crystal & symmetry & system & method & remark & result \\
\hline
hydroxylated anatase TiO2(001), with 4.7 terminal OH per nm² & - & reaction O-H* + MgCp2 → O-Mg(C5H5)* + CpH (first ligand exchange), 1.28 nm² cell & HSE06-D3(BJ)//r2SCAN+rVV10 & not checked against measurements & reaction energy (from the separated reactants to the separated products) -0.76 eV; reaction energy (from the separated reactants to the separated products, at the best site found) -1.23 eV; reaction energy (from the separated reactants to the adsorbed products, before desorption) -1.17 eV; desorption energy of the gaseous product 0.41 eV \\
amorphous In-Ga oxide (In:Ga = 1:5) & - & O atom (bonded to 1 In and 2 Ga; 3.51 Å from the defect) at interstitial H (charge +1; as a hydroxyl; nearest metals Ga at 2.3 Å, Ga at 2.6 Å, Ga at 2.8 Å, Ga at 2.8 Å and Ga at 2.8 Å) & HSE06 on r2SCAN geometries & such values missed their lab check; a learned potential made the glass & quadrupole coupling C_Q of ¹⁷O 6.43 MHz \\
ZrC & Fm$\bar{3}$m & osmium diffusion via vacancies, on the C sublattice, in a pair with one C vacancy & PBEsol on r2SCAN geometries & not checked against measurements & solute-vacancy binding energy (positive if they attract) 0.67 eV \\
TaC & Fm$\bar{3}$m & F randomly substituted for C, concentration 24% on the carbon sublattice, 12.0 per 100 sites overall, frozen ions, orientationally averaged & LDA + Kubo-Greenwood on PBEsol geometries & the lattice partly rebuilt itself on relaxing & residual resistivity 149 μΩ cm; residual resistivity per defect concentration 12 μΩ cm per % of sites \\
wurtzite ZnO & P63mc & Cu on Zn's site next to Si on Zn's site, in its lowest form at each charge & HSE06 hybrid DFT & a doubtful electronic state; not checked against measurements & change in formation energy at a hydrostatic volume change of -1.5% (charge +2, Fermi level at the valence band top) 17 meV; change in formation energy at a hydrostatic volume change of +1.5% (charge +2, Fermi level at the valence band top) -23 meV; change in formation energy at +2% biaxial strain in the (001) plane (charge +2, Fermi level at the valence band top) -195 meV; change in formation energy at -1% strain under uniaxial stress along [100] in the most favourable orientation (charge +2, Fermi level at the valence band top) 46 meV; change in formation energy at +1% strain under uniaxial stress along [100] in the most favourable orientation (charge +2, Fermi level at the valence band top) 2 meV \\
rutile GeO$_{2}$ & P4$_{2}$/mnm & Hg$_{Ge}$, overall spin moment 1 μB when the defect charge is -1, 0 μB when it is -2 & DD-r2SCAN & such values missed their lab check & emission width at 0 K (electron capture at charge -1) 0.67 eV; emission width at 0 K (hole capture at charge -2) 0.59 eV \\
4H-SiC & P63mc & Be on C's site, 4H polytype, charge +3, spin 1/2, on the quasi-cubic site of C, about C1 symmetry, nucleus: Be with 3 C at 1.83 to 1.84 Å and 6 Si at 2.24 to 2.37 Å, part of the defect, 3.9 Å from the atom with the most spin & r2SCAN on HSE06 geometries & - & isotropic ⁹Be hyperfine coupling a -13.1 MHz; axial ⁹Be hyperfine coupling b (A∥ = a + 2b) -1.73 MHz; quadrupole coupling eQVzz/h of ⁹Be -0.23 MHz; net spin on the atom (in its Voronoi cell) 0.101 electrons \\
bare tetragonal SrTiO3(001), TiO2-ended & - & ordered monolayer of the amine C8H19N (R-NH2 → RNH2*, R = octyl) & optB88-vdW on rev-vdW-DF2 geometries & this kind of calculation missed its lab check & packing density with the lowest energy per molecule (out of 3.3 and 4.95) 3.30 molecules/nm² \\
gaseous RuOCl & - & name: chlorooxoruthenium & G0W0@ωB97X-D3(BJ)//ωB97X-D3(BJ) & not checked against measurements; a ground state's spin is unsure & binding energy of occupied level 13 (counted from the highest, with levels of like energy grouped) 14.1 eV; binding energy of occupied level 14 (counted from the highest, with levels of like energy grouped) 14.9 eV; binding energy of occupied level 15 (counted from the highest, with levels of like energy grouped) 15.2 eV; binding energy of occupied level 16 (counted from the highest, with levels of like energy grouped) 24.4 eV; binding energy of occupied level 17 (counted from the highest, with levels of like energy grouped) 28.1 eV; binding energy of occupied level 18 (counted from the highest, with levels of like energy grouped) 29.5 eV \\
ordered Mg$_{0.5}$Zn$_{0.5}$Se & P$\bar{4}$m2 & Bi$_{Zn}$, chemically ordered alloy & HSE06 hybrid DFT & this charge state isn't settled & distance from the Bi atom to its nearest neighbour, Se (charge +2) 2.72 Å; displacement of the Bi atom from the lattice site (charge +2) 0.02 Å \\
silicon and titanium co-doped ZrO$_{2}$, monoclinic P21/c polymorph, 3.12% and 3.12% of cation sites respectively & - & relaxed lattice parameters and positions (zero stress), one Zr$_{30}$SiTiO$_{64}$ SQS, no configurational averaging & DFT (PBEsol) & not checked against measurements & mean optical permittivity 5.29 \\
HfC & Fm-3m & dissolved Sb, rich limits set by the pure elements or spontaneous vacancies, ignoring other compounds & RPBE on r2SCAN geometries & not checked against measurements & equilibrium activation energy of diffusion as an interstitial, from its most stable site (Hf-rich) 8.91 eV; equilibrium activation energy of diffusion as an interstitial, from its most stable site (C-rich) 9.12 eV \\
diamond-structure Si (Fd-3m) in which O replaces 0.781% of the atoms (N_O = 3.9×10²⁰ cm⁻³) & - & periodic doping, neutral dopants in a C$_{2v}$ configuration, cell held at the pristine r2SCAN size and shape, no spin-orbit interaction & TASK on r2SCAN geometries & not checked against measurements & shift on doping of the lowest level into which the valence band edge splits -0.076 eV; spectral weight of the lowest level into which the valence band edge splits 58 %; shift on doping of the second-lowest level into which the valence band edge splits 0.018 eV; spectral weight of the second-lowest level into which the valence band edge splits 32 % \\
gas-phase dissociative ionization e⁻ + Mn(OH)(hfac) → Mn(hfac)⁺ + OH + 2 e⁻ & - & hfac: hexafluoroacetylacetonato & PBE0-D3(BJ)//ωB97X-D3(BJ) & not checked against measurements & thermochemical threshold energy at 0 K 11.28 eV \\
TiSi$_{2}$ & Fddd & antimony diffusion via vacancies, Si sublattice, paired with V_Si, lattice parameters a < b < c, rich limits at the elemental references or the onset of spontaneous vacancy formation, other compounds not considered & PBEsol on r2SCAN geometries & the same calculation in r2SCAN missed its lab check; diffusion in real samples may be far faster & activation energy of diffusion with equilibrium vacancies (Ti-rich) 2.44 eV; activation energy of diffusion with equilibrium vacancies (Si-rich) 3.45 eV \\
hafnon (HfSiO$_{4}$) & - & Si$_{Hf}$–N$_{O}$ complex, charge -1, atom: N with 2 Si at 1.67 to 1.71 Å and 1 Hf at 2.23 Å, part of the defect & r2SCAN meta-GGA & - & Bader charge of N (ground state) -2.09 e \\